DFT results

Q: What does HSE06 on r2SCAN geometries give for an In atom (bonded to 6 O; 2.88 Å from the defect) at interstitial H (charge -1; as a hydroxyl; nearest metals Ga at 2.4 Å, Zn at 2.8 Å, In at 2.9 Å, Ga at 3.0 Å and Ga at 3.2 Å) in InGaZnO4 (amorphous, low density, 5.24 g/cm³) (remark: such values missed their lab check, which had only other elements; a learned potential made the glass; it may ionize in a larger cell; metals trap two of the electrons, and in HSE06 such forms are almost never as stable as charge +1; includes a lasting rearrangement of the glass)?
A: The quadrupole coupling C_Q of ¹¹⁵In is 259 MHz.